Calculated properties

PBEsol predicts that AuAg12In3 in Pmmm (+0.8% uniaxial strain along [010]) has a calculated bandgap of 0.0 eV.

PBEsol predicts that SnGe3Si2N8 in Imm2, No. 44 (under biaxial strain of +2% in the (001) plane) has a distance from silicon to the furthest atom in its first coordination sphere of 2.001 Å and a strain component in the direction normal to (001) of -1.895 %.

PBE gives Ti2SeS in Pmm2, No. 25 (under biaxial strain of +3.6% in the (010) plane, other dimensions fixed) a total energy per atom referenced to zero strain of 38.63 meV atom⁻¹ and a mean biaxial stress (tension positive) of 9.756 GPa.

PET-OMat-S (machine-learned potential) gives Re2CoSi (rhenium cobalt silicide) in F-43m, No. 216 a minimum optical phonon frequency ω_min at the Γ point (imaginary modes negative) of 160.2 cm-1.

PBEsol predicts that CdZnO2 (cadmium zinc oxide) in Pmc2_1, No. 26 has an a-axis lattice constant of 3.380 Å, a lattice constant b of 5.990 Å, a lattice parameter c of 5.491 Å, a crystal density of 6.267 g/cm3 and a mean nearest-neighbour distance of 2.025 Å.

SevenNet-0 (machine-learned potential) predicts that GaAlTe3 (gallium aluminum telluride) in C2/m, No. 12 (remark: without LO-TO splitting) has a highest phonon wavenumber at q = 0 (without LO–TO splitting) of 240 cm-1.

WC predicts that IrPtSi2 (iridium platinum silicide) in Pmn2_1, No. 31 has a DOS near EF (about ±0.2 eV) of 0.133 states/eV per atom.

PBEsol predicts that Hf3ZrO8 (hafnium zirconium oxide) in P-42m, No. 111 (under biaxial strain of +0.5% in the (001) plane) has a total energy per atom referenced to zero strain of 0.883 meV atom⁻¹ and a mean biaxial stress (tension positive) of 2.967 GPa.

Experiment gives unstrained Al (Fm-3m) a band gap of 0 eV (a metal, no gap). LDA gives hcp aluminum in P6_3/mmc, No. 194 (sheared by +1.5% between the [1-100] and [11-20] axes) a calculated bandgap of 0.0 eV.

PBE gives CuGaTi2S6 in P4/mmm (remark: doubtful) a density of states at the Fermi level of 0.444 states/eV per atom.

MACE-MPA-0 (machine-learned potential) predicts that Co2AlPb2 in P-3m1 (+1% biaxial strain in the (0001) plane) (remark: doubtful: it relaxed to a cell whose proportions differ from the given one's by over 8%) has a total energy per atom referenced to zero strain of 1.805 meV atom⁻¹ and a mean biaxial stress (tension positive) of 1.380 GPa.

PBEsol gives GeSi in Fm-3m, No. 225 a C44 of 13.20 GPa, a polycrystalline Poisson's ratio ν (Hill average) of 0.358, an aggregate compressional wave velocity VP of 5.211 km/s, a transverse sound velocity vt of the polycrystalline aggregate of 2.449 km/s and a Debye temperature from elastic constants of 316.9 K.